First-principles data

B16Ca3Mg (Pm) was studied in r2SCAN, where its mixing energy relative to MgB4 and CaB4 in the Pnma structure equals 13.03 meV atom⁻¹.

B16CaMg3 (Pm) was studied in PBEsol, where its mixing energy relative to MgB4 and CaB4 in the Pnma structure equals 12.07 meV atom⁻¹.